{"compound": "hexagonal MoZr2B6", "space_group": "P6/mmm, No. 191", "method": "SevenNet-0 (machine-learned potential)", "atomic volume [Å3/atom]": 9.8}
{"compound": "hexagonal SnZr4C2Se", "space_group": "P-6m2, No. 187", "system": "Se_C^{×} center, vs. pure elements, 32 atoms/cell", "method": "BEEF-vdW", "E_form [eV]": 1.47}
{"compound": "tetragonal Ni4Pd2FeMn", "space_group": "P4/mmm, No. 123", "system": "+0.5% biaxial strain in the (001) plane", "method": "PBEsol", "a [Å]": 3.660, "cell length c [Å]": 7.159}
{"compound": "trigonal GaIn5As3Sb3", "space_group": "P3m1, No. 156", "method": "r2SCAN+rVV10", "theoretical energy gap between occupied and unoccupied states [eV]": 0.000}